InAlSb2 (R3m); PBE; mean atomic volume 33.2 Å^3/atom
Y$_2$AlIn$_5$ (#139); PBEsol (remark: doubtful: it includes the strain energy of another functional's geometry); mixing energy relative to YAl$_3$ and YIn$_3$ in the Pm$\bar{3}$m structure 24.65 meV atom⁻¹
B2 TiRu (Pm-3m), (110) surface, 12.9 Å film; r2SCAN; average distance from each atom to its closest neighbor 2.608 angstrom; slab thickness d between the centres of the outermost atoms 10.88 angstrom; minimum nearest-neighbour distance 2.520 angstrom
Fe$_2$CoPd (#123), (110) facet, 5.7 Å film; PBE; WF 4.48 eV
VCoSi (#62), (010) facet, 7.1 Å film; PBE; density of states N(E) averaged over approximately E$_F$ ± 0.2 eV 1.333 states/eV per atom
TaNb2 (Fmmm), (001) surface, 14.0 Å film; LDA (VWN); density of states N(E) averaged over approximately E$_F$ ± 0.2 eV 1.359 states/eV per atom
TaNbO$_3$ (#8); PBEsol; lattice parameter a 11.68 angstrom; lattice parameter b 2.820 angstrom; lattice constant c 7.462 angstrom
WMoTe4 (Pmn21), sheet, 4 layers; PBE+D3(BJ); energy of cleavage 0.59 J/m²
CoAgCu$_2$ (#156); r2SCAN; net spin moment 0.50 μB/atom
Mg$_3$GaAlO$_6$ (#160), V$_{Ga}$ (q = 0), 44-atom cell; r2SCAN; calculated maximum bandgap in the neighbourhood of the Fermi energy 3.188 eV; calculated HOMO-LUMO energy gap ΔE$_{HL}$ 0.000 eV
CdO (P42/mnm), (001) surface, 7.2 Å film; r2SCAN; calculated smallest valence-to-conduction band gap at the same k-point 0.895 eV; vs observed: CdO (Fm-3m): smallest direct gap = 2.29 eV (polycrystal, optical, degenerate n-type, annealed at 1000 C, Burstein shifted, photocurrent spectroscopy)
sinoite (Si$_2$N$_2$O), Al$_{Si}$, 1 in 12; r2SCAN; net spin magnetic moment per cell 0.988 μB; maximum atom-resolved spin moment 0.162 μB
CsCl-type FeAl, Zn$_{Al}$, 1 in 16; PBE; lattice parameter a 2.886 angstrom; average of the 8 shortest interatomic distances from the doping site 2.464 angstrom; relative variation of the volume per atom 0.353 %
SrMg$_2$FeH$_8$ (#164), Fe$_{Mg}$ (q = 0), 36-atom cell; PBE; calculated maximum bandgap in the neighbourhood of the Fermi energy 0.880 eV; calculated HOMO-LUMO energy gap ΔE$_{HL}$ 0.000 eV
InAlN$_2$ (#156), Al$_{In}$ (q = 0) (site 2 of 4), 48-atom cell, from the pure elements; SCAN (remark: doubtful: it includes the strain energy of another functional's geometry); formation enthalpy -3.37 eV
Mg$_2$SO (#123), N$_{S}$, under +0.5% of biaxial strain in the (001) plane, 1 in 8; PBEsol; calculated maximum bandgap in the neighbourhood of the Fermi energy 3.080 eV; calculated HOMO-LUMO energy gap ΔE$_{HL}$ 0.000 eV
W2SSe3 (P21/m); GLLB-SC; harmonic average of the effective mass of holes over crystal directions 0.818 mₑ
Ga$_8$PAs$_7$ (#8); revPBE; mean atomic volume 24.1 Å^3/atom
rock-salt YSe (Fm-3m), P substituting for Se, 25% P; revPBE (remark: doubtful); density of states N(E) averaged over approximately E$_F$ ± 0.4 eV 0.436 states/eV per atom
Mg$_3$Zn$_3$Te$_5$Se (#157); AM05; mean atomic volume 29.7 Å^3/atom
K$_3$AgSe$_2$O$_8$ (#164); PBE; mean atomic volume 17.3 Å^3/atom
TaSiC2 (P-4m2), P substituting for C, 1 in 16; MACE-MPA-0 (machine-learned potential); substitution energy E$_{sub}$ 0.03 eV
TiSiO$_4$ (#65), Ga$_{Ti}$, 1 in 4; PBE (remark: doubtful: it includes the strain energy of another functional's geometry); substitution energy E$_{sub}$ 5.46 eV
BeCdSn$_2$P$_4$ (#82); RPBE; harmonic average of the effective mass of holes over crystal directions 0.172 mₑ